DFT results

Mo₂N (P-3m1)
functional: DFT (PBEsol)
density of states N(E) averaged over approximately E_F ± 0.2 eV: 0.737 states/eV per atom
average electron speed at the Fermi level: 4.486 10⁵ m/s

SnSi₃O₈ (Cmmm)
functional: PET-OMat-S (machine-learned potential)
remark: without LO-TO splitting
highest Γ-point phonon frequency: 866 cm⁻¹

Pb₂ZrSnO₆ (Pmm2), lattice fixed to that of Pb₂TiSnO₆
functional: DFT (PBEsol)
m_h* (harmonic average over directions): 0.532 m0

Ta₃V (P2/m)
functional: DFT (LDA)
calculated band gap: 0.00 eV

BiNbAs₂I₂ (Imm2)
functional: PET-OMAD-S (machine-learned potential)
shear modulus (VRH average): 10.70 GPa
E_Hill: 26.14 GPa

TlGaS₂, two-dimensional (2D) nanosheet
functional: PET-MAD-S 1.6 (machine-learned potential)
remark: without LO-TO splitting
highest Γ-point phonon frequency: 316 cm⁻¹

TaSi (Cmmm)
functional: DFT (PBEsol)
density ρ: 11.27 g/cm³
mean nearest-neighbor separation: 2.578 Å
unit-cell edge length a: 3.535 Å
lattice parameter b: 4.641 Å
lattice parameter c: 3.754 Å
mean distance d_avg of the 12 nearest atoms from the Ta site: 2.827 Å

TiSi (Cmmm), optimized from a Cmmm geometry
functional: TPSS
density of states N(E) averaged over approximately E_F ± 0.2 eV: 0.553 states/eV per atom

Hf₂Sn₃O₁₀ (R-3m)
functional: RPBE
average volume per atom: 11.7 Å³ per atom

LaTe₃, two-dimensional (2D) nanosheet, +1% equibiaxial in-plane strain
functional: DFT (PBE)
WF: 5.18 eV

WMoTe₄ (P-6m2), at 4.5 GPa
functional: DFT (LDA)
calculated smallest valence-to-conduction band gap at the same k-point: 0.760 eV

ZrTiTa₂Si₂ (Amm2), at 9 GPa
functional: DFT (r2SCAN)
average volume per atom: 16.0 Å³ per atom